crystal	system	functional	electron affinity [eV]	expt.
3C-AlN(110) surface	outermost layer AlN, subsurface AlN, from the bulk band edges	DFT-HSE06	2.32	AlN (P63mc): electron affinity 1.9 eV